Calculated properties

We ran r2SCAN+SOC on Y3Rh3Ga8 in #71 (r²SCAN geometry, a < b < c setting) and found that its product ρλ of resistivity and mean free path (constant mean free path, along a) is 19.3 ×10⁻¹⁶ Ω m², its product ρλ of resistivity and mean free path (constant mean free path, along b) is 17.1 ×10⁻¹⁶ Ω m², its product ρλ of resistivity and mean free path (constant mean free path, along c) is 31.9 ×10⁻¹⁶ Ω m² and its product ρλ of resistivity and mean free path (constant mean free path, from the conductivity's mean over directions) is 21.1 ×10⁻¹⁶ Ω m².